Calculated properties

Within r2SCAN+rVV10, the etch step *Y + *OH + HF(g) + HF(g) → *Y-F + HF(g) + H2O(g) (HF turning OH into H2O, with a second HF as the proton's relay) on hydroxylated bixbyite Y2O3(111), with 3.1 bridging OH per nm² (1.94 nm² surface cell) (remark: the saddle covers only a later part of the step; the saddle may be that of another motion) is found to have a O-Y distance at the transition state (a bond that the reaction breaks, longest of 3) of 4.48 Å and a lower bound on the transition state's imaginary frequency of 212 cm-1.
the reaction 2 Ni(iPr-amd)2(g) + 7 Al(CH3)3(g) → Ni2Al3(s) + 4 Al(iPr-amd)(CH3)2(g) + 13/3 CH3CCH(g) + 65/6 H2(g) (iPr-amd: N,N'-diisopropylacetamidinate) was studied in rev-vdW-DF2 (remark: this method missed its lab check, putting depositions too far uphill), where its electronic reaction energy equals 0.48 eV, its reaction free energy with each gas at 1 bar (200 °C) equals -6.06 eV, its reaction free energy with each gas at 1 bar (300 °C) equals -7.06 eV and its reaction free energy with each gas at 1 bar (400 °C) equals -8.08 eV.
Within HSE06 on r2SCAN geometries, an O atom (bonded to 1 In and 2 Ga; 3.37 Å from the defect) at an O vacancy holding two H (charge 0; as two H on metals; the missing O was bonded to 1 In and 2 Ga; nearest metals Ga at 2.0 Å, Ga at 2.2 Å, In at 2.7 Å, In at 3.4 Å and In at 3.6 Å) in amorphous 3:1:1 indium-gallium-zinc oxide (remark: such values missed their lab check; a learned potential made the glass) is found to have a quadrupole coupling C_Q of ¹⁷O of 4.81 MHz.
Within LAK ΔSCF on r2SCAN geometries, a Ga atom (with a share of the trapped electrons; neighbours O at 1.86, 1.93 and 2.01 Å; nearest metal Ga at 2.59 Å; 2.78 Å from the defect) at interstitial H (charge -1; as a hydroxyl; nearest metals Ga at 2.5 Å, In at 2.7 Å, Ga at 2.8 Å, Ga at 3.0 Å and In at 3.1 Å) in In-Ga-O in the amorphous phase (In:Ga at. ratio 1:2) (remark: not checked against measurements; a learned potential made the glass; metals trap two of the electrons, and in HSE06 such forms are almost never as stable as charge +1; without the cell's charged background, about 0.2 eV higher per unit of positive charge) is found to have a core-level Ga 2p binding-energy shift (relative to its element's mean in the defect-free film) of -0.81 eV.
Ca/Hf co-substituted Al0.75Sc0.25N in the layered hexagonal phase, kept flat, with cation-site fractions of 8.33% and 8.33%, respectively (fully relaxed Al28Sc12Hf4Ca4N48 supercell, one special quasi-random structure) was studied in HSE06 on r2SCAN+rVV10 geometries (remark: not checked against measurements), where its energy relative to the wurtzite phase equals 76.7 meV per formula unit.
Within r2SCAN+rVV10, a wurtzite Al0.67Sc0.33N(0001) film sandwiched between two Mo(110) electrodes under short-circuit boundary conditions (8 cation planes thick, ordered alloy with zigzag chains of the rarer cation, bcc Mo strained to fit the film, single domain, with Si in place of all the outermost cations at its top interface, polarized toward the top interface) (remark: not checked against measurements) is found to have an out-of-plane polarization in the film's middle as a share of the bulk's of 105 %.
The reaction Si-CH3 + H2S → Si-SH + CH4 of one molecule with one Si-CH3 bond in methyl-terminated OSG (SiCOH) with Me/Si ≈ 0.33 (Si30C10O55H30 cell) (scission of a representative 1.83 Å bond, with 3 O and 1 C around the attacked silicon and 3 H and 1 Si around the leaving carbon, whose other bonds lie 110°, 111° and 112° from it) was studied in PBE0-D3(BJ) on r2SCAN+rVV10 geometries (remark: the same calculation in r2SCAN+rVV10 missed its lab check on reaction energies; the glass is a bond-switching model), where its reaction energy (from the free gas and the empty glass, with the by-product removed to the gas, negative if favourable) equals -0.61 eV.
Within r2SCAN+rVV10, the reaction Hf-O + H2 → Hf-H + H-O of one molecule with one Hf-O bond in amorphous phase of Hf2Si2O5N2 (minimum from a search over such bonds) (remark: this method missed its lab check on reaction energies; a learned potential made the glass; the search is unsure in glasses with a metal) is found to have a reaction energy (from the free gas and the empty glass, negative if favourable) of -0.28 eV.
Within harmonic transition-state theory on optB88-vdW//rev-vdW-DF2, the reaction Ti(cyclo[CCHCHCHCH])(Cp)* → Ti(Cp)* + cyclo[CCHCHCHCH]* on Si/Ti-terminated Ti5Si3(0001) (remark: the same calculation in rev-vdW-DF2 missed its lab check on barriers; the program warned about an electronic state; an adsorbate's ring lies on the surface, and has nearly left its metal; the path may rise further; only an estimate, as no saddle converged) is found to have a log10 of the forward rate constant in s⁻¹ (200 °C) of 6.3, a log10 of the forward rate constant in s⁻¹ (300 °C) of 7.3 and a log10 of the forward rate constant in s⁻¹ (400 °C) of 8.1.
Within r2SCAN on PBEsol geometries, Sn randomly substituted for Ta in tantalum metal (space group No. 229) (defect-to-lattice-site ratio 12.0:100) is found to have a rough share of the projected density of states at the Fermi level (on Ta) of 97 % and a rough share of the projected density of states at the Fermi level (on Sn) of 3 %.
Within CCSD(T)//ωB97X-D3(BJ), the gas-phase dissociative ionization e⁻ + AlMe2(NEt2) → AlMe(NEt2) + CH3⁺ + 2 e⁻ (remark: not checked against measurements) is found to have a thermochemical threshold energy at 0 K of 13.39 eV.
Within RPBE//r2SCAN+rVV10, the reaction AlCl3(g) → AlCl2* + Cl* (dissociative adsorption; AlCl2 goes to the N rest atom and Cl to the Al adatom) at an adatom and the nearest rest atom (bare Al and bare N) on clean (000-1) face of AlN in the (2×2) aluminum-adatom phase (1.00 nm² supercell) (remark: not checked against measurements) is found to have an adsorption energy before reaction (negative if bound) of -3.97 eV and a reaction energy (from the separated reactants to the product) of -4.89 eV.